dissociative electron attachment to gas-phase GeBr₂ yielding GeBr⁻ + Br by ωB97M-V//ωB97X-D3(BJ) (remark: not checked against measurements) -> thermochemical threshold energy at 0 K 2.02 eV